DFT results

InGaZnO4 (R3m) with S on 2.78% of the O sites (1.4×10²¹ cm⁻³), crystal with Ga and Zn in separate layers, periodic array of neutral dopants, site beside 1 Ga and 3 Zn, at the undoped r2SCAN lattice, site symmetry m, no spin-orbit coupling | r²SCAN (remark: not checked against measurements; another form is close in energy, and other methods may prefer it) | conduction-band velocity normalised to the undoped value, after correction for supercell folding, at the energy to which one electron per dopant would fill the band 1 | fraction of spectral weight remaining in the unfolded conduction band at the one-electron-per-dopant filling level 97 % | S-projected weight of the conduction band at the EF expected for one electron per dopant 1.5 % | replaced-atom character of the undoped conduction band at the energy corresponding to a filling of one electron per dopant 1.2 %
V-doped SiGe (F-43m, 3.7×10²⁰ cm⁻³, 1.56% of Ge sites substituted), ordered alloy, periodically repeated neutral dopants, lattice constants fixed at the undoped r2SCAN values, no SOC | LAK on r²SCAN geometries (remark: not checked against measurements) | band velocity at EF normalised to the undoped value after correction for band folding by the dopant array 0.80 | unfolded spectral weight at the Fermi wave vector kF 82 % | V character of the band at the Fermi surface 12 % | percentage contribution of the replaced atom to the undoped band at the Fermi level 0.9 %
cubic SrTiO3 (Pm-3m) doped with H on 1.23% of the O sites (6.2×10²⁰ cm⁻³), neutral dopants in a periodic supercell, undoped r2SCAN lattice parameters, without SOC | LAK on r²SCAN geometries (remark: not checked against measurements) | band velocity at EF normalised to the undoped value after correction for band folding by the dopant array 0.95 | unfolded spectral weight at the Fermi wave vector kF 98 % | H character of the band at the Fermi surface 0.0 % | percentage contribution of the replaced atom to the undoped band at the Fermi level 0.0 %
heavily beryllium-doped GaAlAs2 (P-4m2) with 12.5% gallium-site substitution (1.4×10²¹ cm⁻³), ordered alloy, periodically repeated neutral dopants, lattice constants fixed at the undoped r2SCAN values, no SOC | r²SCAN (remark: not checked against measurements) | band velocity at EF normalised to the undoped value after correction for band folding by the dopant array 0.98 | unfolded spectral weight at the Fermi wave vector kF 97 % | Be character of the band at the Fermi surface 1.7 % | percentage contribution of the replaced atom to the undoped band at the Fermi level 1.9 %
rutile GeO2 (P42/mnm) with F on 3.12% of the O sites (2.2×10²¹ cm⁻³), periodic array of neutral dopants, at the undoped r2SCAN lattice, no spin-orbit coupling | HSE06 on r²SCAN geometries (remark: not checked against measurements) | band velocity at EF normalised to the undoped value after correction for band folding by the dopant array 1.03 | unfolded spectral weight at the Fermi wave vector kF 97 % | F character of the band at the Fermi surface 1.3 % | percentage contribution of the replaced atom to the undoped band at the Fermi level 1.4 %
InN (P63mc) with C on 6.25% of the In sites (2.0×10²¹ cm⁻³), periodic array of neutral dopants, at the undoped r2SCAN lattice, site symmetry m, no spin-orbit coupling | LAK on r²SCAN geometries (remark: not checked against measurements; the host is distorted throughout the cell; the mass is rough, as the band is strongly mixed) | band velocity at EF normalised to the undoped value after correction for band folding by the dopant array 0.85
In-site-doped In2O3 (Ia-3) with [Se]/([Se] + [In]) = 3.12% (9.5×10²⁰ cm⁻³), neutral impurity under periodic boundary conditions, site surrounded by 6 O, site-symmetry group 1, cell held at the undoped r2SCAN lattice, without spin-orbit coupling | r²SCAN (remark: not checked against measurements; another form is close in energy, and other methods may prefer it) | band velocity at EF normalised to the undoped value after correction for band folding by the dopant array 0.94 | unfolded spectral weight at the Fermi wave vector kF 90 % | Se character of the band at the Fermi surface 1.4 % | percentage contribution of the replaced atom to the undoped band at the Fermi level 1.7 %
Si-substituted rutile GeO2 (P42/mnm) ([Si] = 7.5×10²⁰ cm⁻³, 2.08% of Ge sites), neutral dopants in a periodic supercell, undoped r2SCAN lattice parameters, without SOC | r²SCAN (remark: not checked against measurements) | conduction-band velocity normalised to the undoped value, after correction for supercell folding, at the energy to which one electron per dopant would fill the band 1 | fraction of spectral weight remaining in the unfolded conduction band at the one-electron-per-dopant filling level 99 % | Si-projected weight of the conduction band at the EF expected for one electron per dopant 0.4 % | replaced-atom character of the undoped conduction band at the energy corresponding to a filling of one electron per dopant 1.2 %
cubic BN (F-43m) with Ge at 1.56% of the N positions and a dopant density of 1.3 × 10²¹ /cm³, ordered neutral dopants, r2SCAN lattice parameters of the pristine host, site symmetry 3m, spin-orbit coupling neglected | r²SCAN (remark: not checked against measurements; another form is close in energy, and other methods may prefer it) | unfolded valence-band dispersion velocity relative to the undoped valence band, at the energy where one hole per dopant would be accommodated 0.85 | spectral weight kept by the valence band after unfolding, at the nominal EF for one hole per dopant 83 % | Ge-projected weight of the valence band at the energy reached by one hole per dopant 1.1 % | percentage of valence-band character on the replaced atom in the pristine host at the Fermi energy set by one hole per dopant 1.3 %
3C-SiC (F-43m) with V on 3.12% of the Si sites (1.5×10²¹ cm⁻³), periodic array of neutral dopants, at the undoped r2SCAN lattice, site symmetry -42m, no spin-orbit coupling | HSE06 on r²SCAN geometries (remark: not checked against measurements; another form is close in energy, and other methods may prefer it) | conduction-band velocity normalised to the undoped value, after correction for supercell folding, at the energy to which one electron per dopant would fill the band 0.80 | fraction of spectral weight remaining in the unfolded conduction band at the one-electron-per-dopant filling level 71 % | V-projected weight of the conduction band at the EF expected for one electron per dopant 30 % | replaced-atom character of the undoped conduction band at the energy corresponding to a filling of one electron per dopant 2.2 %
antimony-doped Zn2SnO4 (P4122) with Sb substituting on 6.25% of Sn sites (7.7×10²⁰ cm⁻³), neutral dopants in a periodic supercell, undoped r2SCAN lattice parameters, without SOC | LAK on r²SCAN geometries (remark: not checked against measurements) | band velocity at EF normalised to the undoped value after correction for band folding by the dopant array 1 | unfolded spectral weight at the Fermi wave vector kF 97 % | Sb character of the band at the Fermi surface 4.6 % | percentage contribution of the replaced atom to the undoped band at the Fermi level 1.4 %
2H-phase WSe2 (P63/mmc) with 4.17% Mo-for-W substitution (dopant concentration 6.7×10²⁰ cm⁻³), neutral dopants periodically arranged in the layered bulk, cell fixed to the undoped r2SCAN+rVV10 one, spin-orbit interaction omitted | TASK on r²SCAN+rVV10 geometries (remark: not checked against measurements) | conduction-band velocity normalised to the undoped value, after correction for supercell folding, at the energy to which one electron per dopant would fill the band 0.96 | fraction of spectral weight remaining in the unfolded conduction band at the one-electron-per-dopant filling level 94 % | Mo-projected weight of the conduction band at the EF expected for one electron per dopant 10 % | replaced-atom character of the undoped conduction band at the energy corresponding to a filling of one electron per dopant 3.2 %
BP:Te (F-43m, [Te] = 2.7×10²¹ cm⁻³, 6.25% of the P sublattice), neutral dopants in a periodic supercell, undoped r2SCAN lattice parameters, without SOC | r²SCAN (remark: not checked against measurements) | band velocity at EF normalised to the undoped value after correction for band folding by the dopant array 1 | unfolded spectral weight at the Fermi wave vector kF 97 % | Te character of the band at the Fermi surface 8.5 % | percentage contribution of the replaced atom to the undoped band at the Fermi level 3.9 %
anatase TiO2 (I41/amd) with Sb on 6.25% of the Ti sites (1.8×10²¹ cm⁻³), periodic array of neutral dopants, at the undoped r2SCAN lattice, no spin-orbit coupling | HSE06 on r²SCAN geometries (remark: not checked against measurements) | band velocity at EF normalised to the undoped value after correction for band folding by the dopant array 1.04 | unfolded spectral weight at the Fermi wave vector kF 91 % | Sb character of the band at the Fermi surface 0.2 % | percentage contribution of the replaced atom to the undoped band at the Fermi level 6.0 %
2H-WS2 (P63/mmc) containing 2.3×10²¹ cm⁻³ substitutional Te_S defects (6.25% of S sites), neutral dopants periodically arranged in the layered bulk, cell fixed to the undoped r2SCAN+rVV10 one, spin-orbit interaction omitted | HSE06 on r²SCAN+rVV10 geometries (remark: not checked against measurements) | conduction-band velocity normalised to the undoped value, after correction for supercell folding, at the energy to which one electron per dopant would fill the band 1.12 | fraction of spectral weight remaining in the unfolded conduction band at the one-electron-per-dopant filling level 90 % | Te-projected weight of the conduction band at the EF expected for one electron per dopant 3.5 % | replaced-atom character of the undoped conduction band at the energy corresponding to a filling of one electron per dopant 2.6 %
MgZnO2 (Pmc21) with Al on 12.5% of the Mg sites (2.6×10²¹ cm⁻³), ordered alloy, periodic array of neutral dopants, at the undoped r2SCAN lattice, no spin-orbit coupling | TASK on r²SCAN geometries (remark: not checked against measurements) | band velocity at EF normalised to the undoped value after correction for band folding by the dopant array 1.01 | unfolded spectral weight at the Fermi wave vector kF 98 % | Al character of the band at the Fermi surface 1.5 % | percentage contribution of the replaced atom to the undoped band at the Fermi level 0.8 %
InGaZnO4 (R3m) with S on 1.56% of the O sites (7.7×10²⁰ cm⁻³), crystal with Ga and Zn in separate layers, periodic array of neutral dopants, site beside 1 Ga and 3 Zn, at the undoped r2SCAN lattice, site symmetry 3m, no spin-orbit coupling | LAK on r²SCAN geometries (remark: not checked against measurements; another form is close in energy, and other methods may prefer it) | conduction-band velocity normalised to the undoped value, after correction for supercell folding, at the energy to which one electron per dopant would fill the band 1.01 | fraction of spectral weight remaining in the unfolded conduction band at the one-electron-per-dopant filling level 98 % | S-projected weight of the conduction band at the EF expected for one electron per dopant 1.0 % | replaced-atom character of the undoped conduction band at the energy corresponding to a filling of one electron per dopant 0.7 %
molybdenum-doped α-Ga2O3 (R-3c), 3.12% Ga-site substitution, 1.3×10²¹ cm⁻³, neutral dopants in a periodic supercell, undoped r2SCAN lattice parameters, without SOC | LAK on r²SCAN geometries (remark: not checked against measurements) | conduction-band velocity normalised to the undoped value, after correction for supercell folding, at the energy to which one electron per dopant would fill the band 0.98 | fraction of spectral weight remaining in the unfolded conduction band at the one-electron-per-dopant filling level 96 % | Mo-projected weight of the conduction band at the EF expected for one electron per dopant 1.1 % | replaced-atom character of the undoped conduction band at the energy corresponding to a filling of one electron per dopant 1.7 %
InAlP2 (space group P-4m2) in which Cd replaces 6.25% of the Al atoms (6.8×10²⁰ cm⁻³), ordered alloy, periodically repeated neutral dopants, lattice constants fixed at the undoped r2SCAN values, no SOC | LAK on r²SCAN geometries (remark: not checked against measurements; the mass is rough, as the band is strongly mixed) | band velocity at EF normalised to the undoped value after correction for band folding by the dopant array 0.91
GaN (P63mc) with Sn on 1.39% of the N sites (6.1×10²⁰ cm⁻³), periodic array of neutral dopants, at the undoped r2SCAN lattice, no spin-orbit coupling | r²SCAN (remark: not checked against measurements) | unfolded valence-band dispersion velocity relative to the undoped valence band, at the energy where one hole per dopant would be accommodated 0.97 | spectral weight kept by the valence band after unfolding, at the nominal EF for one hole per dopant 72 % | Sn-projected weight of the valence band at the energy reached by one hole per dopant 0.2 % | percentage of valence-band character on the replaced atom in the pristine host at the Fermi energy set by one hole per dopant 1.1 %
SiC (polytype 3C, space group F-43m, dopant Pb, C-site dopant occupancy 6.25%, concentration 3.0×10²¹ cm⁻³), neutral dopants in a periodic supercell, undoped r2SCAN lattice parameters, without SOC | LAK on r²SCAN geometries (remark: not checked against measurements; the doped cell is a semimetal) | conduction-band velocity normalised to the undoped value, after correction for supercell folding, at the energy to which one electron per dopant would fill the band 1.05 | fraction of spectral weight remaining in the unfolded conduction band at the one-electron-per-dopant filling level 66 % | Pb-projected weight of the conduction band at the EF expected for one electron per dopant 11 % | replaced-atom character of the undoped conduction band at the energy corresponding to a filling of one electron per dopant 1.4 %
Bi-doped GaSb (F-43m, 5.5×10²⁰ cm⁻³, 3.12% of Sb sites substituted), neutral dopants in a periodic supercell, lattice constants fixed at the undoped r2SCAN+rVV10 values, without SOC | LAK on r²SCAN geometries (remark: not checked against measurements) | conduction-band velocity normalised to the undoped value, after correction for supercell folding, at the energy to which one electron per dopant would fill the band 1.01 | fraction of spectral weight remaining in the unfolded conduction band at the one-electron-per-dopant filling level 99 % | Bi-projected weight of the conduction band at the EF expected for one electron per dopant 1.8 % | replaced-atom character of the undoped conduction band at the energy corresponding to a filling of one electron per dopant 1.6 %
InAlP2 (space group P-4m2) in which Si replaces 3.12% of the In atoms (3.4×10²⁰ cm⁻³), ordered alloy, periodically repeated neutral dopants, lattice constants fixed at the undoped r2SCAN values, no SOC | r²SCAN (remark: not checked against measurements) | band velocity at EF normalised to the undoped value after correction for band folding by the dopant array 0.96 | unfolded spectral weight at the Fermi wave vector kF 79 % | Si character of the band at the Fermi surface 6.8 % | percentage contribution of the replaced atom to the undoped band at the Fermi level 1.4 %
Zn2SnO4 (P4122) with 12.5% of the Zn sites occupied by Al (3.1×10²¹ cm⁻³), periodic neutral impurity centers, 6 O in the first coordination shell, pristine r2SCAN lattice vectors, non-SOC calculation | LAK on r²SCAN geometries (remark: not checked against measurements) | band velocity at EF normalised to the undoped value after correction for band folding by the dopant array 0.95 | unfolded spectral weight at the Fermi wave vector kF 97 % | Al character of the band at the Fermi surface 1.0 % | percentage contribution of the replaced atom to the undoped band at the Fermi level 2.0 %